Simulation summary

| crystal | theory | remark | barrier for exchange with a surface atom [eV] |
|---|---|---|---|
| isolated W adatom on Ru(0001) with 25% Pb in the top layer | r2SCAN+rVV10 | not checked against measurements; the adatom is metastable, as it's lower once it enters or rearranges the surface; it may sink or react before it hops; the program warned about an electronic state; the slab's magnetism may be an artefact; the added element's arrangement is assumed | 1.655 |
| single Mo atom adsorbed on a pseudomorphic Pd bilayer on W(110) | RPBE | not checked against measurements; the adatom is metastable, as it's lower once it enters or rearranges the surface; it may sink or react before it hops; the added element's arrangement is assumed | 0.335 |